First-principles data

Pd-site V in amorphous Pd$_{80}$Si$_{20}$, mean over sites | PBEsol on r²SCAN geometries (remark: not checked against measurements; a learned potential made the glass; only 2 sites gave a value; sites were chosen for an easy hop of the host's atom) | hopping barrier to a neighbouring vacant Pd site: 0.34 eV